ZnMnNiO₄ (P4₃22, No. 95) / PBE+U / calculated gap between occupied and unoccupied bands at the sampled k-points (may overestimate the band gap, reported as 0 below 0.1 eV) 1.29 eV